Simulation summary

## ScNb2Ge2 [P4/mbm]
DFT-r2SCAN results
average imaginary part of the interband relative permittivity (800–2500 nm): 25

## YIr2CuB [P4/mmm]
DFT-r2SCAN results
average imaginary part of the interband relative permittivity (800–2500 nm): 11

## TiZn7 [R-3m]
DFT-r2SCAN results
average imaginary part of the interband relative permittivity (800–2500 nm): 36

## Ca2Co5C4 [Fmmm]
DFT-r2SCAN results
average imaginary part of the interband relative permittivity (800–2500 nm): 18

## La5Co2Zn2 [Cmce]
DFT-r2SCAN results
average imaginary part of the interband relative permittivity (800–2500 nm): 50

## Mg4RhPd2 [Cmmm]
DFT-r2SCAN results
average imaginary part of the interband relative permittivity (800–2500 nm): 38

## YMgRh4In2 [P4/mmm]
DFT-r2SCAN results
average imaginary part of the interband relative permittivity (800–2500 nm): 29

## Y3CuZn2 [Cmmm]
DFT-r2SCAN results
average imaginary part of the interband relative permittivity (800–2500 nm): 22

## Sc4MgCo3 [P4/mmm]
DFT-r2SCAN results
average imaginary part of the interband relative permittivity (800–2500 nm): 24

## La2YRh4Sn3 [P-4m2]
DFT-r2SCAN results
average imaginary part of the interband relative permittivity (800–2500 nm): 30

## Zr5Ga2Si2 [Cmce]
DFT-r2SCAN results
average imaginary part of the interband relative permittivity (800–2500 nm): 31

## ordered Zr3In0.5Al0.5 [P4/mmm]
DFT-r2SCAN results
average imaginary part of the interband relative permittivity (800–2500 nm): 50

## TaNbB [Cmcm]
DFT-r2SCAN results
average imaginary part of the interband relative permittivity (800–2500 nm): 20

## SrNiSn3 [Cmmm]
DFT-r2SCAN results
average imaginary part of the interband relative permittivity (800–2500 nm): 23

## Y2Ir5B4 [Fmmm]
DFT-r2SCAN results
average imaginary part of the interband relative permittivity (800–2500 nm): 16

## V3Fe5 [Cmmm]
DFT-r2SCAN results
average imaginary part of the interband relative permittivity (800–2500 nm): 38

## Ba2Au7Ge [P-4m2]
DFT-r2SCAN results
average imaginary part of the interband relative permittivity (800–2500 nm): 30

## La4PtTe2S [P2/m]
r2SCAN+rVV10 results
average imaginary part of the interband relative permittivity (800–2500 nm): 16

## ScMnRu2C [P4/mmm]
DFT-r2SCAN results
average imaginary part of the interband relative permittivity (800–2500 nm): 27

## CoNi2Pd [P4/mmm]
DFT-r2SCAN results
average imaginary part of the interband relative permittivity (800–2500 nm): 52

## MoRu3Ga2 [P4/mmm]
DFT-r2SCAN results
average imaginary part of the interband relative permittivity (800–2500 nm): 19

## V3B3C [Cmcm]
DFT-r2SCAN results
average imaginary part of the interband relative permittivity (800–2500 nm): 41

## HfTiSb [P4/nmm]
DFT-r2SCAN results
average imaginary part of the interband relative permittivity (800–2500 nm): 28

## Rh3Ir3Pt [R-3]
DFT-r2SCAN results
average imaginary part of the interband relative permittivity (800–2500 nm): 80